Compound & Symmetry & Functional & Calculated band gap [eV] \\
\hline
Y$_2$CF$_2$ & P$\bar{3}$m1 & PBEsol+SOC & 1.1 \\